Calculated properties

We ran r2SCAN meta-GGA on Ba₃Si₂ (P4₃2₁2) and found that its energy separation between the two highest valence bands is 0.00 eV.
We ran r2SCAN+rVV10 on Sm₂Te₂S (Cmcm) and found that its energy separation between the two highest valence bands is 0.47 eV.
When PbGaO(BO₃) (Pnma) is calculated with r2SCAN meta-GGA, the energy separation between the two highest valence bands is 0.25 eV.
We ran r2SCAN meta-GGA on KNaTeO3 (P-3) and found that its energy separation between the two highest valence bands is 0.55 eV.
We ran r2SCAN+rVV10 on Pb9As4S15 (R3m) and found that its energy separation between the two highest valence bands is 0.00 eV.
We ran r2SCAN+rVV10 on Rb₃KAu₆S₅ (P31m) and found that its energy separation between the two highest valence bands is 0.00 eV.
When KCuCdS₂ (P2/c) is calculated with r2SCAN+rVV10, the energy separation between the two highest valence bands is 0.22 eV.
We ran r2SCAN+rVV10 on Cs₂BeS₂ (P2₁/c) and found that its energy separation between the two highest valence bands is 0.00 eV.
We ran r2SCAN meta-GGA on FeAs2 (Pnnm) and found that its energy separation between the two highest valence bands is 0.00 eV.
We ran r2SCAN+rVV10 on thiourea (thiocarbamide) (Pnma) and found that its energy separation between the two highest valence bands is 0.00 eV.
We ran r2SCAN+rVV10 on SrSnSe2 (P21/m) and found that its energy separation between the two highest valence bands is 0.09 eV.
When C8H8BrNO (P-1) is calculated with r2SCAN+rVV10, the energy separation between the two highest valence bands is 0.00 eV.
We ran r2SCAN+rVV10 on CeAg₂HgCl₈ (P2/m) and found that its energy separation between the two highest valence bands is 0.01 eV.
We ran r2SCAN meta-GGA on La₂MoO₄(SeO₃)₂ (P1̄) and found that its energy separation between the two highest valence bands is 0.05 eV.
We ran r2SCAN meta-GGA on K₆U₅V₂O₂₃ (P2₁/c) and found that its energy separation between the two highest valence bands is 0.00 eV.
We ran r2SCAN meta-GGA on rhombohedral Ca3SiO5 (R3m) and found that its energy separation between the two highest valence bands is 0.07 eV.
We ran r2SCAN meta-GGA on BaIr₄Se₈ (C2/m) and found that its energy separation between the two highest valence bands is 0.00 eV.
When KBSe₃ (Cc) is calculated with r2SCAN+rVV10, the energy separation between the two highest valence bands is 0.38 eV.
When CuInHfTe3 (Cmcm) is calculated with r2SCAN+rVV10, the energy separation between the two highest valence bands is 0.02 eV.
When K₂PbCeS₄ (P2/m) is calculated with r2SCAN+rVV10, the energy separation between the two highest valence bands is 0.76 eV.
We ran r2SCAN+rVV10 on Rb₂K₂CdSb₂ (R3̄m) and found that its energy separation between the two highest valence bands is 0.00 eV.
We ran r2SCAN meta-GGA on Na₂Al₂As₃ (P2₁/c) and found that its energy separation between the two highest valence bands is 0.00 eV.
We ran r2SCAN+rVV10 on C₁₄H₂₈Al₄B₂Br₁₄N₄ (P1̄) and found that its energy separation between the two highest valence bands is 0.24 eV.
We ran r2SCAN meta-GGA on Na₂PdS₂ (Cmc2₁) and found that its energy separation between the two highest valence bands is 0.01 eV.